Calculated properties

Compound	System	Functional	Remark	Result
atomic O adsorbed on Si-terminated tetragonal MoSi2(112) precovered with 7.3 O per nm²	1.24 nm² cell	RPBE//rev-vdW-DF2	the same calculation in rev-vdW-DF2 missed its lab check on clean surfaces; the surface itself rearranges; the layer rearranges into a lower form than its reference; the layer has a lower arrangement that the search missed; may include a further rebuilding of the surface	formation energy referenced to gas-phase H<sub>2</sub>O and H<sub>2</sub> -1.92 eV; ΔΔE_ads vs. clean surface (positive = weaker binding) -1.45 eV
non-crystalline In–Ga–Zn oxide with [In]:[Ga]:[Zn] = 5:1:6	Zn atom (bonded to 4 O; 2.41 Å from the defect) at interstitial H (charge -1; as a hydroxyl; nearest metals Zn at 2.4 Å, Zn at 2.5 Å, In at 2.7 Å, Zn at 2.9 Å and Zn at 3.3 Å)	LAK on r2SCAN geometries	such values missed their lab check; a learned potential made the glass; it may ionize in a larger cell; metals trap two of the electrons, and in HSE06 such forms are almost never as stable as charge +1	⁶⁷Zn NQCC (C_Q) 18.3 MHz
an isolated pair of neutral Ga and Au atoms	lowest electronic state found	scalar-relativistic r2SCAN	-	energy gap between the two lowest electronic configurations found at 1.4 Å 0.85 eV
the gas-phase dissociation SnMeI2⁺ → SnMeI + I⁺	-	ωB97M-V//ωB97X-D3(BJ)	not checked against measurements	0 K dissociation energy 4.38 eV
added Cu atom in a-Ta<sub>4</sub>N	relaxed from the largest voids, mean over sites	DFT (r2SCAN)	this method missed its lab check; a learned potential made the glass; single hops understate the barrier to diffusion	minimum single-hop barrier 2.12 eV; solution energy at the transition state of the lowest-barrier hop (bulk Cu reference) 1.87 eV
the reaction 2 Ru(CO)5(g) + 9 SiH2Cl2(g) → Ru2Si3(s) + 6 SiHCl3(g) + 10 CO(g) + 6 H2(g)	-	rev-vdW-DF2	this method missed its lab check, putting depositions too far uphill	electronic reaction energy ΔE<sub>r</sub> 3.03 eV; reaction free energy ΔG(T = 200 °C, p<sub>i</sub> = 1 bar for each gas) -4.02 eV; reaction free energy ΔG(T = 300 °C, p<sub>i</sub> = 1 bar for each gas) -5.34 eV; reaction free energy ΔG(T = 400 °C, p<sub>i</sub> = 1 bar for each gas) -6.65 eV
near-interfacial V_O in model 2 of an amorphous SiO<sub>2</sub>/InGaZnO<sub>4</sub> bilayer, both layers amorphous	2.3 Å into the amorphous InGaZnO4 from interface 1, total charge 0, reaction: the O vacancy + H2 → 2 H on its cations	HSE06 + transition-state theory with a kT/h prefactor	one path at one site in one model; not checked against measurements	decadic logarithm of the forward rate constant in 1/s, corrected for zero-point energy, at 125 °C 2.0; decadic logarithm of the forward rate constant in 1/s, corrected for zero-point energy, at 400 °C 6.7; log10 of the ZPE-corrected reverse rate constant in s⁻¹ at 125 °C -7.9; log10 of the ZPE-corrected reverse rate constant in s⁻¹ at 400 °C 0.8
amorphous In-Ga oxide (In:Ga = 1:2)	O atom (bonded to 2 In and 1 Ga; 3.93 Å from the defect) at an O vacancy holding two H (charge +2; as one H on metal and a hydroxyl; the missing O was bonded to 1 In and 2 Ga; nearest metals Ga at 1.8 Å, In at 2.1 Å, Ga at 2.2 Å, In at 3.3 Å and Ga at 3.6 Å)	DFT (r2SCAN)	such values missed their lab check; a learned potential made the glass; the structure isn't a minimum in HSE06	C_Q(¹⁷O) 6.05 MHz; asymmetry η<sub>Q</sub> of the quadrupole coupling tensor 0.62